Simulation summary

Calculations on Zn₄ScBa₃ (P4/mmm) with r2SCAN yield an electric field gradient (EFG) Vzz at scandium nuclei of 3.65 ×10²¹ V/m², a ηQ(Sc) of 0.00, a Sc quadrupolar coupling magnitude of 19.4 MHz and a highest nuclear quadrupole resonance frequency of scandium of 4.16 MHz.
Calculations on SrYPt4Si4 (P4mm) with r2SCAN yield a real part of the dielectric function at 633 nm of -5.9 and an ε2 at 633 nm of 10.
Calculations on Rh₄Cr (I4/m) with r2SCAN yield an atomic volume of 13.6 A^3/atom.
With r2SCAN+U, we obtain for HgCu₃Rb₄F₁₂ (Im3̄m) a magnitude of ms(Cu) with SOC of 0.81 Bohr magnetons and a total spin magnetic moment with spin-orbit coupling of 1.00 μB per formula unit.
Calculations on NiMoB₂ (Pnma) with r2SCAN yield a formation energy of -0.39 eV per atom.
With r2SCAN, we obtain for Sn₄Pd₂La₃ (C2/m) a K0 of 74 GPa.
Calculations on SnCoLa₄ (C2/m) with r2SCAN yield a plasma frequency ωp of 1.77 eV, a r.m.s. Fermi speed of 2.31 ×10⁵ m/s, a product of resistivity and mean free path of 38.9 ×10⁻¹⁶ Ω m², a lowest Drude plasma frequency of 1.49 eV, a plasma frequency along the direction where it is highest of 2.13 eV and a product of resistivity and electron mean free path along the most favourable axis of 27.2 ×10⁻¹⁶ Ω m².
Calculations on SnZnCd₂F₈ (Cmmm) with r2SCAN yield an atomic volume of 15.0 A^3/atom.
Calculations on Ru₂VTa₃ (P4/mmm) with r2SCAN yield a Ta-5d N(EF) per eV per Ta atom of 0.33, a V-3d N(EF) per eV per V atom of 0.84 and a Ru-4d N(EF) per eV per Ru atom of 0.34.
Calculations on TiCu₂S₃ (P2₁/m) with HSE06 yield a calculated direct gap Eg^dir of 1.27 eV and a calculated energy gap including spin-orbit interaction of 1.22 eV.
Calculations on SrCrP₂O₈ (P1̄) with HSE06 yield a calculated band-gap energy of 1.78 eV.
Calculations on BaAu5In2 (Immm) with r2SCAN yield an imaginary dielectric function ε2 (interband only) at 0.5 eV of 68, an imaginary dielectric function ε2 (interband only) at 0.75 eV of 49, an imaginary dielectric function ε2 (interband only) at 1 eV of 28, an imaginary dielectric function ε2 (interband only) at 1.25 eV of 25, an imaginary dielectric function ε2 (interband only) at 1.5 eV of 23 and an imaginary dielectric function ε2 (interband only) at 2 eV of 20.